[DFT (r2SCAN)] tetragonal Ni₅Ga₂Al (I4/mmm): interband ε2 (3 eV) = 7.4, interband ε2 (5 eV) = 12
[DFT (r2SCAN)] orthorhombic EuAg₂SiS₄ (I222): nearest neighbours (Si–S) = 2.13 Å, nearest neighbours (Ag–S) = 2.51 Å, nearest neighbours (Eu–S) = 3.09 Å
[DFT (r2SCAN)] Cr2ZnN (R3m): electrons per atom (filled shells, Cr 3d) = 4.9, band centre from the Fermi level (filled shells, Cr 3d) = -2.51 eV, electrons per atom (filled shells, Zn 3d) = 10, band centre from the Fermi level (filled shells, Zn 3d) = -7.24 eV, electrons per atom (filled shells, N 2p) = 4.2, band centre from the Fermi level (filled shells, N 2p) = -5.79 eV
[DFT (r2SCAN)] monoclinic W₂Pd₃Pt₄ (C2/m): shear modulus = 115 GPa, Young's modulus = 304 GPa, Poisson ratio = 0.32, density = 18 g/cm³, hydrostatic bulk modulus = 274 GPa, universal anisotropy index = 0.62
[DFT (r2SCAN)] orthorhombic YMg₄Ga₂ (Cmmm): states at the Fermi level = 0.37 per eV per atom
[DFT (r2SCAN)] monoclinic Mg₂PdSi₂ (C2/m): resistivity times mean free path along worst axis = 26.6 ×10⁻¹⁶ Ω m²
[r2SCAN+rVV10] K4GeSiSe6 (P1): hole mass (at 6° from [11−1]) = 1.9 m_e, hole mass (at 14° from [1−11]) = 4.4 m_e, hole mass (at 10° from [1−1−1]) = 11 m_e
[DFT (r2SCAN)] orthorhombic MoMn₂B₄ (Immm) (remark: metallic, and in good metals electrons carry most of the heat): electronic thermal conductivity by Wiedemann Franz at 300 K (PBEsol) = 56 W/(m K), bulk over shear modulus = 1.27, longitudinal sound speed = 8.78 km/s, transverse sound speed = 5.45 km/s, mean sound speed = 6.01 km/s, Debye temperature = 875 K, minimum lattice thermal conductivity = 2.6 W/(m K)
[DFT (r2SCAN)] triclinic Hg₃SnH₄ (P-1): plasma frequency = 5.47 eV, rms Fermi velocity = 12.8 ×10⁵ m/s, resistivity times mean free path = 22.1 ×10⁻¹⁶ Ω m², lowest plasma frequency = 4.78 eV, highest plasma frequency = 6.36 eV, resistivity times mean free path along best axis = 17.0 ×10⁻¹⁶ Ω m²
[DFT (r2SCAN)] orthorhombic ScAgGa (Imm2): shear modulus = 50.0 GPa, Young's modulus = 127 GPa, Poisson ratio = 0.27, density = 6.66 g/cm³, hydrostatic bulk modulus = 91.6 GPa, universal anisotropy index = 0.13
[r2SCAN+rVV10] triclinic C₁₂H₁₂F₄I₂N₂ (P-1): mean Bader basin volume (C) = 8.6 Å³, mean Bader basin volume (H) = 6.5 Å³, mean Bader basin volume (N) = 9.3 Å³, mean Bader basin volume (I) = 44.0 Å³, mean Bader basin volume (F) = 15.3 Å³
[DFT (r2SCAN)] monoclinic LaNiAl (P2₁/c): electrons per atom (filled shells, Al 3p) = 2.2, band centre from the Fermi level (filled shells, Al 3p) = -2.09 eV
[r2SCAN+rVV10] Hf3CBi2 (Immm): volume = 22.4 Å³ per atom
[DFT (r2SCAN)] monoclinic La₃Ni₄Zn₇ (C2/m): absorption of a small sphere in water (400 to 700 nm) = 16 μm²/μm³, absorption of a small sphere in water (700 to 1350 nm) = 4.7 μm²/μm³
[r2SCAN+rVV10] monoclinic Rb₂NpO₂Cl₄ (C2/m): distance to the next valence band of its spin = 0.70 eV, distance to the valence top of the other spin = 0.64 eV
[DFT (r2SCAN)] SrRuIrP2 (I-4m2): states at the Fermi level per eV per atom of its element (Sr 4d) = 0.34, states at the Fermi level per eV per atom of its element (Ru 4d) = 0.32, states at the Fermi level per eV per atom of its element (Ir 5d) = 0.20, states at the Fermi level per eV per atom of its element (P 3p) = 0.19
[DFT (r2SCAN)] BaCuZnF7 (P21/c): formation energy = -2.76 eV per atom
[r2SCAN+U] orthorhombic CsFeBP₃O₁₁ (Pnma): mean spins with what they induce (Fe) = 5 μB
[DFT (r2SCAN)] hexagonal Ti₄InC₂Sb (P-6m2) (remark: metallic, and in good metals electrons carry most of the heat): bulk over shear modulus = 1.56, longitudinal sound speed = 6.45 km/s, transverse sound speed = 3.79 km/s, mean sound speed = 4.20 km/s, Debye temperature = 507 K, minimum lattice thermal conductivity = 1.3 W/(m K)
[DFT (r2SCAN)] LBO (LiB3O5) (Pna21): electrons per atom (filled shells, B 2p) = 1.1, band centre from the valence band top (filled shells, B 2p) = -5.06 eV, electrons per atom (filled shells, O 2p) = 4.9, band centre from the valence band top (filled shells, O 2p) = -3.11 eV
[DFT (r2SCAN)] orthorhombic Er₅Ni₂Te₂ (Cmcm): states at the Fermi level = 0.78 per eV per atom
[DFT (r2SCAN)] tetragonal CeYO₂Te (I4mm): field gradient Vzz (Y) = 8.94 ×10²¹ V/m², field gradient's asymmetry (Y) = 0.04, field gradient Vzz (O) = -1.12 ×10²¹ V/m², field gradient's asymmetry (O) = 0.07, quadrupole coupling size (O) = 0.693 MHz, highest NQR line (O) = 0.208 MHz
[r2SCAN shifted to the HSE06 gap] rhombohedral BaPo(BO₃)₂ (R-3): refractive index at long wavelengths = 1.90, electronic permittivity = 3.61, refractive index at 589 nm = 1.94, birefringence at long wavelengths = 0.089, birefringence at 589 nm = 0.102, Abbe number = 29
[r2SCAN+rVV10] orthorhombic Ba₄SbS₂ (Cmcm): states at Fermi level with spin-orbit coupling = 0.10 per eV per atom